DFT results

Calculations on an O atom (bonded to 2 In and 1 Ga; 3.40 Å from the defect) at an O vacancy (charge 0; the missing O was bonded to 3 In; nearest metals In at 1.7 Å, In at 1.9 Å, In at 2.0 Å, Zn at 3.1 Å and Zn at 3.4 Å) in low-density a-InGaZnO4 model with ρ = 4.75 g·cm⁻³ with r²SCAN (remark: not checked against measurements; a learned potential made the glass; with the core hole its sign may differ) yield an O 1s binding energy shift in the initial-state approximation, relative to the O mean in the pristine film of -0.67 eV and an O 1s binding energy shift in the initial-state approximation, relative to the same atom without the defect of -0.18 eV.

With r²SCAN, we obtain for an O atom (bonded to 1 In and 3 Zn; 2.97 Å from the defect) at an O vacancy (charge +2; the missing O was bonded to 2 In and 2 Zn; nearest metals Zn at 1.8 Å, Zn at 2.4 Å, In at 2.6 Å, Zn at 2.6 Å and In at 2.7 Å) in a-InZnO (In:Zn = 1:3) (remark: not checked against measurements; a learned potential made the glass; without the cell's charged background, about 0.2 eV higher per unit of positive charge; with the core hole its sign may differ) an O 1s binding energy shift in the initial-state approximation, relative to the O mean in the pristine film of 0.14 eV and an O 1s binding energy shift in the initial-state approximation, relative to the same atom without the defect of 0.22 eV.

With r²SCAN, we obtain for an O atom (bonded to 4 Ga; 3.18 Å from the defect) at an O vacancy (charge +2; the missing O was bonded to 2 Ga; nearest metals Ga at 2.4 Å, Ga at 2.7 Å, Ga at 3.0 Å, Ga at 3.3 Å and Ga at 3.5 Å) in amorphous-phase Ga2O3 (remark: not checked against measurements; a learned potential made the glass; without the cell's charged background, about 0.2 eV higher per unit of positive charge; with the core hole its sign may differ) an O 1s binding energy shift in the initial-state approximation, relative to the O mean in the pristine film of 0.55 eV and an O 1s binding energy shift in the initial-state approximation, relative to the same atom without the defect of 0.18 eV.

With r²SCAN, we obtain for an O atom (bonded to 3 Ga; 3.90 Å from the defect) at an O vacancy (charge +2; the missing O was bonded to 1 In and 2 Ga; nearest metals In at 2.2 Å, Ga at 2.2 Å, Ga at 2.3 Å, In at 3.4 Å and Zn at 3.4 Å) in amorphous In-Ga-Zn oxide (In:Ga:Zn = 2:3:1) (remark: not checked against measurements; a learned potential made the glass; without the cell's charged background, about 0.2 eV higher per unit of positive charge; with the core hole its sign may differ) an O 1s binding energy shift in the initial-state approximation, relative to the O mean in the pristine film of -0.04 eV and an O 1s binding energy shift in the initial-state approximation, relative to the same atom without the defect of 0.80 eV.

Calculations on an O atom (bonded to 2 In and 1 Ga; 2.68 Å from the defect) at an O vacancy holding two H (charge 0; as two H on metals; the missing O was bonded to 2 Ga and 1 Zn; nearest metals Ga at 1.9 Å, Zn at 1.9 Å, Ga at 2.2 Å, Ga at 2.8 Å and In at 3.6 Å) in a-InGaZnO (In:Ga:Zn = 2:1:1) with r²SCAN (remark: not checked against measurements; a learned potential made the glass; includes a lasting rearrangement of the glass; with the core hole its sign may differ) yield an O 1s binding energy shift in the initial-state approximation, relative to the O mean in the pristine film of -0.10 eV and an O 1s binding energy shift in the initial-state approximation, relative to the same atom without the defect of 0.11 eV.

With r²SCAN, we obtain for an O atom (bonded to 2 In and 2 Ga; 3.25 Å from the defect) at an O vacancy holding two H (charge 0; as two H on metals; the missing O was bonded to 1 In and 3 Ga; nearest metals Ga at 2.1 Å, Ga at 2.1 Å, In at 2.3 Å, Ga at 2.8 Å and In at 3.5 Å) in amorphous In-Ga oxide (In:Ga = 1:5) (remark: not checked against measurements; a learned potential made the glass; with the core hole its sign may differ) an O 1s binding energy shift in the initial-state approximation, relative to the O mean in the pristine film of -0.47 eV and an O 1s binding energy shift in the initial-state approximation, relative to the same atom without the defect of -0.04 eV.

Calculations on an O atom (bonded to 3 In; 3.06 Å from the defect) at an O vacancy holding one H (charge -1; as H on metal; the missing O was bonded to 3 In and 1 Zn; nearest metals Zn at 1.6 Å, In at 2.1 Å, In at 2.2 Å, In at 3.6 Å and In at 3.7 Å) in a-InGaZnO (In:Ga:Zn = 4:1:1) with r²SCAN (remark: not checked against measurements; a learned potential made the glass; it may ionize in a larger cell; metals trap two of the electrons, and in HSE06 such forms are almost never as stable as charge +1; includes a lasting rearrangement of the glass; without the cell's charged background, about 0.2 eV higher per unit of positive charge; with the core hole its sign may differ) yield an O 1s binding energy shift in the initial-state approximation, relative to the O mean in the pristine film of -0.39 eV and an O 1s binding energy shift in the initial-state approximation, relative to the same atom without the defect of 0.03 eV.

With r²SCAN, we obtain for an O atom (bonded to 1 In and 3 Zn; 3.02 Å from the defect) at an O vacancy (charge +2; the missing O was bonded to 1 In and 3 Zn; nearest metals Zn at 1.9 Å, In at 2.1 Å, Zn at 2.2 Å, Zn at 3.1 Å and Zn at 3.2 Å) in a-InZnO (In:Zn = 1:1) (remark: not checked against measurements; a learned potential made the glass; without the cell's charged background, about 0.2 eV higher per unit of positive charge; with the core hole its sign may differ) an O 1s binding energy shift in the initial-state approximation, relative to the O mean in the pristine film of -0.39 eV and an O 1s binding energy shift in the initial-state approximation, relative to the same atom without the defect of 0.04 eV.